With ωB97M-V/SMD//B3LYP-D4 with no outer waters, we obtain for [SnF₂(OH)₂(H₂O)₂]⁰(aq) (octahedral, singlet) a minimum Sn–F Wiberg bond order of 0.48, a highest tin–fluorine Wiberg bond order of 0.49, a minimum Sn–OH Wiberg bond order of 0.62, a maximum tin–hydroxide bond order (Wiberg) of 0.64, a smallest Wiberg bond order among the Sn–OH2 bonds of 0.29 and a maximum Sn–OH₂ Wiberg bond index of 0.30.
Calculations on aqueous [SnF5(OH)]²⁻ (octahedral, singlet) with ωB97M-V/SMD//B3LYP-D4 with no outer waters yield a minimum Sn–F Wiberg bond order of 0.44, a highest tin–fluorine Wiberg bond order of 0.46 and a Wiberg bond order of the Sn–hydroxide bond of 0.58.